Computed values

r²SCAN gives AlAs (space group F-43m) (in shear on (110) along [1-10], other stresses relaxed) an elastic strain energy per atom at a shear strain of 42% of 322.8 meV per atom, an elastic strain energy per atom at a shear strain of 45.5% of 370.8 meV per atom, an elastic strain energy per atom at a shear strain of 49% of 420.2 meV per atom and an elastic strain energy per atom at a shear strain of 52.5% of 471.7 meV per atom. B3LYP-D4/C-PCM gives the second transition state in the aqueous oxidation of the Si-H bond of SiH(SiH3)F-H (a cluster model of silicon) by HO2⁻ (3 further explicit waters, etchant at 1 mol/L, multistep oxidation; at this point: H-O forms, Si-H breaks, O-O breaks and H transfer) a Si–H(leaving group) distance of 1.618 Å and an imaginary-mode frequency νi (magnitude) of 718 1/cm. RPBE//rev-vdW-DF2 predicts that atomic C adsorbed on Ru/Si-terminated CsCl-type RuSi(110) precovered with 14.4 Si per nm² (supercell area of 0.97 nm²) (remark: the same calculation in rev-vdW-DF2 missed its lab check on clean surfaces; the surface itself rearranges) has a formation energy w.r.t. CH4(g) + H2(g) of 1.99 eV and an adsorption energy relative to that on the clean surface (positive = destabilized) of -0.75 eV. r²SCAN gives cleavage along a (111) plane doped with S at Al sites in cubic Al (space group Fm-3m, no. 225) (S coverage 3.63 atoms nm⁻² or 1 per 4 primitive 1×1 cells of the plane, no net cell charge, cut through a 2.30 Å interlayer gap, S embedded in the bulk before separation) (remark: estimated from the stress that remains) an expansion perpendicular to the sheet of 0.31 Å. HSE predicts that Ge on Si's site next to Si on N's site in β-Si3N4 (space group P63/m) (in its lowest form at each charge) (remark: not checked against measurements) has a ΔEf (q = -1, EF = E_VBM) at a hydrostatic volume change ΔV/V0 = -1.5% of 292 meV, a ΔEf (q = -1, EF = E_VBM) at a hydrostatic volume change ΔV/V0 = +1.5% of -302 meV, a ΔE_form (-2% biaxial strain, (001) plane, q = -1, EF at VBM) of 475 meV, a ΔE_form (+2% biaxial strain, (001) plane, q = -1, EF at VBM) of -552 meV, a change in defect formation energy at -1% strain under uniaxial stress along [100] for charge state -1, most favorable orientation, Fermi level at the VBM of -119 meV and a change in defect formation energy at +1% strain under uniaxial stress along [100] for charge state -1, most favorable orientation, Fermi level at the VBM of -228 meV. rev-vdW-DF2 predicts that the band of the Mo-O stretch of O bonded to Mo (one mode per cell) at the reacting site before the step MoO2Cl* → MoO2* + Cl* (earlier: MoO2Cl2 dissociates at its bond to Cl) on bare anatase TiO2(101) (1.2 nm² surface cell) has an average interatomic distance in the bonds that stretch of 1.680 Å. HSE06 ΔSCF on r²SCAN+rVV10 geometries gives an N atom (bonded to C and W, and to Mg of the surface) of intact adsorbed W(NtBu)2(NMe2)2 on bare MgO(100) (coverage 0.57 per nm²) (remark: not checked against measurements) a core-level N 1s binding-energy shift (relative to N bonded to C and W in gaseous W(NtBu)2(NMe2)2) of -0.12 eV. LAK on r²SCAN geometries predicts that wurtzite CdSe (P63mc) with Al on 2.78% of the Cd sites (4.9×10²⁰ cm⁻³) (periodic array of neutral dopants, at the undoped r2SCAN+rVV10 lattice, no spin-orbit coupling) (remark: the same calculation in HSE06 missed its lab check) has an electron optical mass parallel to c for the rigid-band host at equal carrier concentration of 0.317 m_e and a m_opt,⊥c (undoped host, RBA, matched electron concentration) of 0.349 m_e. HSE06 + one-dimensional multiphonon theory gives vanadium substituting for tin in rutile SnO2 (space group P42/mnm, no. 136) (M_tot = 0 μ_B at q = +1, M_tot = 1 μ_B at q = 0) (remark: other routes probably dominate; depends on where the coupling is taken; such values missed their lab check badly, and real capture can be far faster) a σn(T = 300 K) for direct multiphonon capture of an electron at a defect of charge +1 of 1.2e-16 cm², a σn(T = 150 K) for direct multiphonon capture of an electron at a defect of charge +1 of 1.4e-16 cm², a σn(T = 450 K) for direct multiphonon capture of an electron at a defect of charge +1 of 1.2e-16 cm², an electron trapping coefficient at room temperature via direct multiphonon emission, trap charge state +1 prior to capture of 3e-09 cm³/s and an apparent activation energy for thermally activated electron capture, from σn(T) near 300 K, capture at charge +1 of 0.00 eV. transition-state theory with Eckart tunneling on r²SCAN-D4//ωB97X-D3(BJ) gives the W(CH2)(CH3)5 + H2 abstraction channel of the gas-phase H + W(CH3)6 reaction (remark: not checked against measurements) a log10 of the high-pressure-limit rate constant (cm³ molecule⁻¹ s⁻¹) at 100 °C of -10.1, a log10 of the high-pressure-limit rate constant (cm³ molecule⁻¹ s⁻¹) at 200 °C of -10.1, a log10 of the high-pressure-limit rate constant (cm³ molecule⁻¹ s⁻¹) at 300 °C of -10.1 and a log10 of the high-pressure-limit rate constant (cm³ molecule⁻¹ s⁻¹) at 400 °C of -10.1. CCSD(T)//ωB97X-D3(BJ) predicts that the gas-phase dissociative ionization e⁻ + Ge(OEt)2 → Ge(OEt)⁺ + OEt + 2 e⁻ (remark: not checked against measurements; a structure keeps a stray imaginary mode) has a thermodynamic threshold (T = 0 K) of 10.41 eV. r²SCAN molecular dynamics gives the recoil ejection of S from the surface of monoclinic HfO2(-111), initially bare, with O replaced by S at 0.8 per nm² (one trajectory with 8.819 eV imparted along the outward normal to the topmost atom, S, held to the surface by 3 S-Hf bonds, 1.31 nm² surface cell at 0 K) a surface-normal KE of S (t = 91.91 fs) of 0.86 eV. r²SCAN gives an O atom (bonded to 1 Ga and 3 Zn; 3.25 Å from the defect) at an O vacancy (charge 0; the missing O was bonded to 3 Ga; nearest metals Ga at 1.4 Å, Ga at 1.7 Å, Ga at 2.4 Å, Zn at 3.4 Å and Zn at 3.7 Å) in amorphous Ga-Zn mixed oxide with a molar Ga-to-Zn ratio of 1:2 (remark: not checked against measurements; a learned potential made the glass; includes a lasting rearrangement of the glass; with the core hole its sign may differ) an O 1s BE shift (initial state only) vs. mean O BE of the defect-free film of 0.16 eV and an initial-state O 1s core-level binding energy shift relative to the same atom in the defect-free structure of -0.48 eV. rev-vdW-DF2 gives the dissociation of adsorbed HCOOH to adsorbed HCO and OH on the Ru(0001) surface with CO preadsorbed at a coverage of 5.9 nm⁻² (supercell area of 1.02 nm²) a C-O bond length in the transition state (breaking bond) of 1.82 Å, a modulus of the imaginary harmonic frequency of the transition structure on a rigid slab of 264 1/cm, a total net Bader charge of the adsorbed species in the TS geometry of -0.65 e and a ZPE(TS) − ZPE(reactant state) of -0.08 eV. r²SCAN molecular dynamics predicts that one impact of a neutral 25 eV Ar atom on free sheet of graphene (incident along the normal, aimed at a point 0.1 Å from the middle of the widest gap between the top atoms, on a line that passes 1.32 Å from C at the top and 1.36 Å from C at the top, slab at 0 K, depths below the host's highest atom, negative above it) (remark: one trajectory, not a mean) has a slab KE at t = 1.2 fs of 0.00 eV, a slab KE at t = 7.1 fs of 0.00 eV, a slab KE at t = 13.2 fs of 0.11 eV, a slab KE at t = 20.4 fs of 2.39 eV, a slab KE at t = 22.3 fs of 3.81 eV and a slab KE at t = 48 fs of 11.33 eV. DFT-LDA gives beryllium and titanium co-doped AlN, hexagonal BN-like polymorph with planarity enforced, 4.17% and 4.17% of cation sites respectively (no applied stress, one SQS realization with cell contents Al44Be2Ti2N48) (remark: not checked against measurements) a ΔE relative to wurtzite of 155.8 meV per formula unit. TASK on r²SCAN geometries gives GaN (P63mc) with As on 6.25% of the N sites (2.7×10²¹ cm⁻³) (periodic array of neutral dopants, at the undoped r2SCAN lattice, no spin-orbit coupling) (remark: not checked against measurements) a conduction electron group velocity as a fraction of the undoped band's at the filling level for one electron per dopant atom, corrected for folding by the dopant superlattice of 0.99, a spectral weight of the unfolded conduction band at the level corresponding to one electron per dopant of 70 %, an As character of the CB (at EF for 1 e⁻ per dopant) of 0.5 % and a host CB weight on the substitution site before doping (at EF for one electron per dopant) of 4.0 %. HSE gives the Zn_Al–N_O complex in alpha-Al2O3 (charge -1, spin 1/2, about C1 symmetry, nucleus: O with 3 Al at 1.81 to 1.91 Å and 1 Zn at 2.19 Å, 2.67 Å from the atom with the most spin) an a_iso(¹⁷O) of -10.4 MHz, an A_dip(¹⁷O) (A∥ = A_iso + 2A_dip) of -3.99 MHz, a ¹⁷O nuclear quadrupole coupling e²Qq/h of 2.54 MHz, a η_EFG of 0.61, a net spin within the atom's Voronoi cell of 0.021 electrons and a l = 0 projected spin population in the atom's PAW sphere of 0.001 electrons. transition-state theory on HSE06-D3(BJ)//r²SCAN+rVV10 gives the reaction SnH4(g) → SnH3* + H* (dissociative adsorption) at the two atoms of one dimer (bare Ge and bare Ge) on clean Ge(001)-2x1 (2.56 nm² supercell) (remark: r2SCAN+rVV10 missed its lab check on barriers; a barrierless path may exist) a log10(k/s⁻¹) from the adsorbed state at 300 °C of 10.3, a log10(k/s⁻¹) from the adsorbed state at 400 °C of 10.6 and a log10(k/s⁻¹) from the adsorbed state at 500 °C of 10.8. r²SCAN+rVV10//rev-vdW-DF2 gives Al(CH3)F2* → AlF2* + CH3* on Pt(111) (remark: the same calculation in rev-vdW-DF2 missed its lab check) a transition-state level on the energy profile, with the gas-phase reactant as zero of -2.10 eV. r²SCAN predicts that the N_i–Al_Ga complex in wurtzite GaN (space group P63mc, no. 186) (charge +3, C3v symmetry, atom: the defect's Al, with 5 N and 3 Ga as neighbours) has a largest principal self-force constant with all other atoms frozen of 24.5 eV/Å², a second-largest eigenvalue of the single-atom Hessian (all other atoms frozen) of 24.5 eV/Å² and a lowest eigenvalue of the single-atom Hessian (all other atoms frozen) of 14.5 eV/Å². r²SCAN-D4/SMD//B3LYP-D4 gives the aqueous cleavage of the Si-H bond of Si-H on the dimer of a nine-atom cage cut from Si(100) and capped with H (a cluster model of silicon) by HF with H3O⁺ (3 additional explicit water molecules, 1 M preassociated etchant, direct pathway without adduct formation) (remark: this method missed its lab check; a structure keeps a stray imaginary mode) a relative Gibbs energy of the post-reaction complex (25 °C, separated reactants as zero) of -23.7 kJ mol⁻¹. ωB97X-D3(BJ) predicts that an intermediate complex in the gas-phase protolytic reaction between W(OH)3Br2 and H2O forming W(OH)4Br and HBr (doublet, whose only reacting bonds are the old H-O and the new W-O) has a S_rel (298 K, 1 bar, separated reactants as zero) of -149.0 J/(mol K), a sum of Hirshfeld atomic charges Σq over the fragment from reactant 1 of -0.14 e and a net unpaired spin population on the atoms from the first reactant of 0.98. RPBE//r²SCAN+rVV10 predicts that the etch reaction FeCl2(s) + 2 CH3CN(g) → FeCl2(CH3CN)2(g) of bulk FeCl2 (space group C2/m) (remark: only r2SCAN+rVV10 has a lab check's verdict) has an overall energy of reaction per atom etched of -0.57 eV.